Computed values

When Al2ScGaO6 [Cm] is calculated with GGA-PBE, the density ρ is 4.271 g/cm³, the ⟨dNN⟩ is 1.893 Å, the cell parameter a is 11.17 Å, the unit-cell edge length b is 3.002 Å, the lattice constant c is 6.379 Å and the conventional unit cell angle β is 105.9 °.
When Ta₂NbVO₁₀ [Pm, no. 6] is calculated with GGA-PBEsol, the density ρ is 5.987 g/cm³, the ⟨dNN⟩ is 1.869 Å, the cell parameter a is 6.656 Å, the unit-cell edge length b is 3.745 Å, the lattice constant c is 7.616 Å and the conventional unit cell angle β is 103.5 °.
When RbKCu6S4 [Cm] is calculated with GGA-PBEsol, the density ρ is 4.983 g/cm³, the ⟨dNN⟩ is 2.414 Å, the cell parameter a is 14.40 Å, the unit-cell edge length b is 3.836 Å, the lattice constant c is 8.277 Å and the conventional unit cell angle β is 112.4 °.
When ScGaO₃ [R3̄, no. 148] is calculated with GGA-PBEsol, the density ρ is 4.721 g/cm³, the ⟨dNN⟩ is 1.948 Å, the cell parameter a is 5.175 Å, the lattice constant c is 14.80 Å, the mean nearest-neighbour (NN) distance of gallium for a coordination number of 3 is 1.908 Å and the mean nearest-neighbour (NN) distance of scandium for a coordination number of 3 is 2.109 Å.
When L10 PdPt is calculated with GGA-PBE, the density ρ is 16.26 g/cm³, the ⟨dNN⟩ is 2.789 Å, the mean nearest-neighbour (NN) distance of platinum for a coordination number of 12 is 2.792 Å and the mean nearest-neighbour (NN) distance of palladium for a coordination number of 12 is 2.792 Å.
We ran r²SCAN on TaNb₄VN₆ [P6̄, no. 174] and found that its density ρ is 8.578 g/cm³, its ⟨dNN⟩ is 2.072 Å, its cell parameter a is 5.178 Å, its lattice constant c is 5.731 Å, its mean nearest-neighbour (NN) distance of tantalum for a coordination number of 3 is 2.163 Å and its mean nearest-neighbour (NN) distance of niobium for a coordination number of 3 is 2.090 Å.
When SrCaNbTiO₆ [Pmmm, no. 47] is calculated with GGA-PBEsol, the density ρ is 4.955 g/cm³, the ⟨dNN⟩ is 2.125 Å, the cell parameter a is 3.948 Å, the unit-cell edge length b is 5.558 Å, the lattice constant c is 5.566 Å and the mean nearest-neighbour (NN) distance of strontium for a coordination number of 12 is 2.792 Å.
We ran GGA-PBEsol on Hf₄TlSn₂ [Cmmm, no. 65] and found that its density ρ is 12.75 g/cm³, its ⟨dNN⟩ is 2.842 Å, its cell parameter a is 5.723 Å, its unit-cell edge length b is 9.870 Å, its lattice constant c is 5.329 Å and its mean nearest-neighbour (NN) distance of thallium for a coordination number of 12 is 3.059 Å.
When Co4HfZrSi2Ge2 [Amm2] is calculated with GGA-PBEsol, the density ρ is 8.598 g/cm³, the ⟨dNN⟩ is 2.360 Å, the cell parameter a is 5.289 Å, the unit-cell edge length b is 5.293 Å, the lattice constant c is 9.754 Å and the mean nearest-neighbour (NN) distance of silicon for a coordination number of 5 is 2.245 Å.
When Tl₃Ag [Fm3̄m, no. 225] is calculated with GGA-PBEsol, the density ρ is 11.79 g/cm³, the ⟨dNN⟩ is 3.207 Å, the cell parameter a is 7.407 Å, the mean nearest-neighbour (NN) distance of thallium for a coordination number of 8 is 3.207 Å and the mean nearest-neighbour (NN) distance of silver for a coordination number of 8 is 3.207 Å.
We ran GGA-PBE on Si5GeN8 [I-4] and found that its density ρ is 3.832 g/cm³, its ⟨dNN⟩ is 1.759 Å, its cell parameter a is 6.539 Å, its lattice constant c is 6.589 Å, its mean nearest-neighbour (NN) distance of silicon for a coordination number of 4 is 1.760 Å and its mean nearest-neighbour (NN) distance of germanium for a coordination number of 4 is 1.848 Å.
When ZrSnSi₂O₈ [Immm, no. 71] is calculated with GGA-PBE, the density ρ is 5.246 g/cm³, the ⟨dNN⟩ is 1.859 Å, the cell parameter a is 5.939 Å, the unit-cell edge length b is 6.405 Å, the lattice constant c is 6.559 Å and the mean nearest-neighbour (NN) distance of tin for a coordination number of 6 is 2.081 Å.
We ran r²SCAN on BaPbZr2O6 [P4/mmm] and found that its density ρ is 7.069 g/cm³, its ⟨dNN⟩ is 2.264 Å, its cell parameter a is 5.914 Å, its lattice constant c is 4.184 Å and its mean nearest-neighbour (NN) distance of zirconium for a coordination number of 6 is 2.091 Å.
When Lu₂O₃ (lutetium oxide) [R3̄c, no. 167] is calculated with GGA-PBEsol, the density ρ is 9.846 g/cm³, the ⟨dNN⟩ is 2.173 Å, the cell parameter a is 5.613 Å, the lattice constant c is 14.76 Å and the mean nearest-neighbour (NN) distance of lutetium for a coordination number of 6 is 2.232 Å. When Lu2O3 (cubic, Ia-3) is measured, the density is 9.41 g/cm³ (298 K).
We ran GGA-PBEsol on YInHf2O7 [C2] and found that its density ρ is 6.591 g/cm³, its ⟨dNN⟩ is 2.000 Å, its cell parameter a is 6.785 Å, its unit-cell edge length b is 9.219 Å, its lattice constant c is 5.485 Å and its conventional unit cell angle β is 98.92 °.
We ran GGA-PBE on GdLuO₃ [Pnma, no. 62] and found that its density ρ is 8.977 g/cm³, its ⟨dNN⟩ is 2.222 Å, its cell parameter a is 5.934 Å, its unit-cell edge length b is 8.359 Å, its lattice constant c is 5.671 Å and its mean nearest-neighbour (NN) distance of lutetium for a coordination number of 6 is 2.228 Å.
When Sn₂Ge₂TeSe₃ [Cm, no. 8] is calculated with r²SCAN, the density ρ is 5.733 g/cm³, the ⟨dNN⟩ is 2.744 Å, the cell parameter a is 14.87 Å, the unit-cell edge length b is 4.136 Å, the lattice constant c is 7.123 Å and the conventional unit cell angle β is 98.81 °.
When Na₄Ni₂AlGaF₁₄ [C2/m, no. 12] is calculated with GGA-PBEsol (remark: not the ground state), the density ρ is 3.592 g/cm³, the ⟨dNN⟩ is 1.961 Å, the cell parameter a is 12.45 Å, the unit-cell edge length b is 7.078 Å, the lattice constant c is 7.389 Å and the conventional unit cell angle β is 125.7 °.
We ran GGA-PBE on Co₅AgPd [P2₁/m, no. 11] and found that its density ρ is 9.511 g/cm³, its ⟨dNN⟩ is 2.491 Å, its cell parameter a is 4.550 Å, its unit-cell edge length b is 2.633 Å, its lattice constant c is 14.92 Å and its conventional unit cell angle β is 96.04 °.
When Sr₂ZrTiO₆ [P4/mmm, no. 123] is calculated with GGA-PBE, the density ρ is 5.099 g/cm³, the ⟨dNN⟩ is 2.164 Å, the cell parameter a is 5.721 Å, the lattice constant c is 4.082 Å and the mean nearest-neighbour (NN) distance of strontium for a coordination number of 12 is 2.870 Å.
We ran GGA-PBE on K₂NaAu₃Sb₂ [R3̄m, no. 166] and found that its density ρ is 6.395 g/cm³, its ⟨dNN⟩ is 3.046 Å, its cell parameter a is 6.218 Å, its lattice constant c is 21.77 Å, its mean nearest-neighbour (NN) distance of potassium for a coordination number of 14 is 3.672 Å and its mean nearest-neighbour (NN) distance of sodium for a coordination number of 14 is 3.993 Å.
When Al₄As₃P [P4̄3m, no. 215] is calculated with GGA-PBE, the density ρ is 3.306 g/cm³, the ⟨dNN⟩ is 2.434 Å, the cell parameter a is 5.674 Å, the mean nearest-neighbour (NN) distance of arsenic for a coordination number of 4 is 2.472 Å and the mean nearest-neighbour (NN) distance of phosphorus for a coordination number of 4 is 2.411 Å.
When Ti₂MoWC₂N₂ [Pm, no. 6] is calculated with GGA-PBE, the density ρ is 8.626 g/cm³, the ⟨dNN⟩ is 2.169 Å, the mean nearest-neighbour (NN) distance of tungsten for a coordination number of 6 is 2.160 Å and the mean nearest-neighbour (NN) distance of molybdenum for a coordination number of 6 is 2.167 Å.
We ran GGA-PBE on BaNb₂O₆ (barium metaniobate) [P3̄1m, no. 162] and found that its density ρ is 4.859 g/cm³, its ⟨dNN⟩ is 2.082 Å, its cell parameter a is 5.377 Å, its lattice constant c is 5.720 Å and its mean nearest-neighbour (NN) distance of niobium for a coordination number of 6 is 2.000 Å. In experiments on BaNb2O6 (phase not stated), the density is 5.44 g/cm³.